Simulation summary

diamond cubic silicon, silver on a lattice site, charge 0, spin 1/2, about Cs symmetry, nucleus: Si with 3 Si at 2.32 to 2.35 Å and 1 Ag at 2.48 Å, 3.97 Å from the atom with the most spin
functional: HSE06
remark: not the lowest state that a search found; not HSE06's ground state; may be spin-contaminated; sensitive to the k-mesh
∫(ρ↑ − ρ↓) dV over the atom's Voronoi cell: -0.290 electrons
integrated s spin density inside the atomic PAW sphere: -0.018 electrons
p-orbital spin population in the atom's PAW sphere: -0.120 electrons
atomic d spin population ρ_d (PAW sphere): 0.004 electrons

4H-silicon carbide, oxygen interstitial neighboring aluminum on the silicon site, 4H polytype, charge 0, spin 1/2, on the quasi-cubic site of Si, about Cs symmetry, nucleus: C with 1 O at 1.37 Å, 2 Si at 1.82 Å and 1 Al at 2.36 Å, with the most spin
functional: r²SCAN on HSE06 geometries
∫(ρ↑ − ρ↓) dV over the atom's Voronoi cell: 0.657 electrons